According to CCSD(T)//ωB97X-D3(BJ), the gas-phase reaction CH3CH2OH + cyclo[CH2SiH2CH2SiH2] → CH3CH2OSiH2CH2SiH2CH3 (second reactant: a molecular model of a carbosilane ring of two Si; surface modeled: a low-k organosilicate) (remark: not checked against measurements) has a H(TS) − H(separated reactants) at 298 K on the singlet (S = 0) surface of 108.1 kJ mol⁻¹. According to ωB97M-V//PBE0-D3(BJ), the gas-phase reaction Al(C2H5)I2 → AlHI2 + C2H4 (remark: this method missed its lab check on main-group barriers) has an enthalpy of activation at 298 K for a single step of 146.0 kJ mol⁻¹.